DFT results

| compound | system | method | remark | QCC C_Q for In-115 [MHz] |
|---|---|---|---|---|
| amorphous InGaZnO4 (a-InGaZnO4) | In atom (bonded to 6 O at 2.09 to 2.38 Å), pristine, quenched model 5 | HSE06 on r2SCAN geometries | such values missed their lab check, which had only other elements; a learned potential made the glass | 283 |